DFT results

r2SCAN+rVV10 run on perovskite SmAlO3, stress-free, space group Pnma, pseudocubic axes a ≤ b ≤ c (remark: this method missed its lab check) finished: frequency of the a-polarised soft phonon = 204 1/cm, frequency of the soft mode polarized along b = 189 1/cm, soft-mode frequency along the c axis = 189 1/cm, fractional soft-mode contribution to ε_ion along a = 0.68, soft-mode fraction of the ionic dielectric constant along b = 0.38, Δε_soft/ε_ion along c = 0.38
GGA-PBEsol run on anatase-phase TiO₂ in which 1 Sr and 2 Ta replace Ti atoms in a cell of 16 formula units, lowest arrangement found, stress-free, space group C2, the ideal anatase cell's axes a ≤ b (remark: the same calculation in r2SCAN+rVV10 missed its lab check) finished: frequency of the a-polarised soft phonon = 225 1/cm, frequency of the soft mode polarized along b = 225 1/cm, soft-mode frequency along the c axis = 224 1/cm, fractional soft-mode contribution to ε_ion along a = 0.20, soft-mode fraction of the ionic dielectric constant along b = 0.20, Δε_soft/ε_ion along c = 0.14
GGA-PBEsol run on Ti-substituted SrTiO₃ perovskite (1 Ti replacing Sr, 1 Sr vacancy, 8-f.u. cell), lowest arrangement found, stress-free, space group P1, pseudocubic axes a ≤ b ≤ c (remark: the same calculation in r2SCAN+rVV10 missed its lab check; functionals give different space groups; the cell is polar, so this may be a frozen ferroelectric's response; omits the quantum motion that keeps real SrTiO3 non-polar) finished: frequency of the a-polarised soft phonon = 77 1/cm, frequency of the soft mode polarized along b = 178 1/cm, soft-mode frequency along the c axis = 155 1/cm, fractional soft-mode contribution to ε_ion along a = 0.48, soft-mode fraction of the ionic dielectric constant along b = 0.10, Δε_soft/ε_ion along c = 0.10
GGA-PBEsol run on a (111) superlattice of perovskite SrTiO3 and CaZrO3, 3 and 1 cation planes in turn, stress-free, space group R3, pseudocubic axes a ≤ b ≤ c (remark: the same calculation in r2SCAN+rVV10 missed its lab check; the cell is polar, so this may be a frozen ferroelectric's response; omits the quantum motion that keeps real SrTiO3 non-polar) finished: frequency of the a-polarised soft phonon = 171 1/cm, frequency of the soft mode polarized along b = 170 1/cm, soft-mode frequency along the c axis = 170 1/cm, fractional soft-mode contribution to ε_ion along a = 0.20, soft-mode fraction of the ionic dielectric constant along b = 0.14, Δε_soft/ε_ion along c = 0.16
r2SCAN+rVV10 run on SrTiO₃–SrHfO₃ perovskite superlattice with (111) orientation, 1 and 3 cation planes in turn, stress-free, space group P21/c, pseudocubic axes a ≤ b ≤ c (remark: this method missed its lab check; omits the quantum motion that keeps real SrTiO3 non-polar) finished: frequency of the a-polarised soft phonon = 133 1/cm, frequency of the soft mode polarized along b = 189 1/cm, soft-mode frequency along the c axis = 189 1/cm, fractional soft-mode contribution to ε_ion along a = 0.15, soft-mode fraction of the ionic dielectric constant along b = 0.12, Δε_soft/ε_ion along c = 0.12
GGA-PBEsol run on rutile TiO₂ codoped with 1 Mg_Ti and 2 F_O per 8 f.u., lowest arrangement found, stress-free, space group C2/m, the ideal rutile cell's axes a ≤ b (remark: the same calculation in r2SCAN+rVV10 missed its lab check; undoped rutile TiO2 comes out much too soft) finished: frequency of the a-polarised soft phonon = 45 1/cm, frequency of the soft mode polarized along b = 45 1/cm, soft-mode frequency along the c axis = 87 1/cm, fractional soft-mode contribution to ε_ion along a = 0.82, soft-mode fraction of the ionic dielectric constant along b = 0.82, Δε_soft/ε_ion along c = 0.16
GGA-PBEsol run on rutile TiO2 with 1 Al for Ti and 1 F for O in 8 formula units, lowest arrangement found, (110) film clamped to the lattice of MoO2, space group P1, the ideal rutile cell's axes a ≤ b (remark: the same calculation in r2SCAN+rVV10 missed its lab check; the cell is polar, so this may be a frozen ferroelectric's response; r2SCAN+rVV10 missed a lab check of how strain shifts anatase's soft mode; undoped rutile TiO2 comes out much too soft) finished: frequency of the a-polarised soft phonon = 175 1/cm, frequency of the soft mode polarized along b = 104 1/cm, soft-mode frequency along the c axis = 133 1/cm, fractional soft-mode contribution to ε_ion along a = 0.18, soft-mode fraction of the ionic dielectric constant along b = 0.22, Δε_soft/ε_ion along c = 0.42
GGA-PBEsol run on perovskite SrHfO3 with 2 Y for Hf and 1 O vacancy in 8 formula units, lowest arrangement found, stress-free, space group Pm, pseudocubic axes a ≤ b ≤ c (remark: the same calculation in r2SCAN+rVV10 missed its lab check) finished: frequency of the a-polarised soft phonon = 64 1/cm, frequency of the soft mode polarized along b = 218 1/cm, soft-mode frequency along the c axis = 131 1/cm, fractional soft-mode contribution to ε_ion along a = 0.20, soft-mode fraction of the ionic dielectric constant along b = 0.13, Δε_soft/ε_ion along c = 0.11
r2SCAN+rVV10 run on TiO₂:Ge (rutile, 1 Ge_Ti in 8 f.u.), (110) film clamped to the lattice of SnO2, space group P1, the ideal rutile cell's axes a ≤ b (remark: this method missed its lab check; for one orientation of the dopants; the cell is polar, so this may be a frozen ferroelectric's response; r2SCAN+rVV10 missed a lab check of how strain shifts anatase's soft mode; undoped rutile TiO2 comes out much too soft) finished: frequency of the a-polarised soft phonon = 73 1/cm, frequency of the soft mode polarized along b = 107 1/cm, soft-mode frequency along the c axis = 73 1/cm, fractional soft-mode contribution to ε_ion along a = 0.12, soft-mode fraction of the ionic dielectric constant along b = 0.11, Δε_soft/ε_ion along c = 0.12
DFT-LDA run on rutile-type TiO₂, (001) film strained 25% of the way to the lattice of MoO2, space group I212121, the ideal rutile cell's axes a ≤ b (remark: the same calculation in r2SCAN+rVV10 missed its lab check; its symmetry isn't settled; r2SCAN+rVV10 missed a lab check of how strain shifts anatase's soft mode; undoped rutile TiO2 comes out much too soft) finished: frequency of the a-polarised soft phonon = 101 1/cm, frequency of the soft mode polarized along b = 101 1/cm, soft-mode frequency along the c axis = 100 1/cm, fractional soft-mode contribution to ε_ion along a = 0.11, soft-mode fraction of the ionic dielectric constant along b = 0.11, Δε_soft/ε_ion along c = 1
r2SCAN+rVV10 run on rutile-type TiO₂–SnO₂ superlattice with (110) interfaces, 1 and 1 cation planes in turn, stress-free, space group Pm, the ideal rutile cell's axes a ≤ b (remark: this method missed its lab check; the cell is polar, so this may be a frozen ferroelectric's response; undoped rutile TiO2 comes out much too soft) finished: frequency of the a-polarised soft phonon = 73 1/cm, frequency of the soft mode polarized along b = 73 1/cm, soft-mode frequency along the c axis = 73 1/cm, fractional soft-mode contribution to ε_ion along a = 0.13, soft-mode fraction of the ionic dielectric constant along b = 0.13, Δε_soft/ε_ion along c = 0.29
r2SCAN+rVV10 run on anatase TiO₂ supercell of 8 formula units with 1 O replaced by N and 1 H added interstitially, lowest arrangement found, stress-free, space group Cm, the ideal anatase cell's axes a ≤ b (remark: this method missed its lab check) finished: frequency of the a-polarised soft phonon = 209 1/cm, frequency of the soft mode polarized along b = 199 1/cm, soft-mode frequency along the c axis = 334 1/cm, fractional soft-mode contribution to ε_ion along a = 0.13, soft-mode fraction of the ionic dielectric constant along b = 0.12, Δε_soft/ε_ion along c = 0.80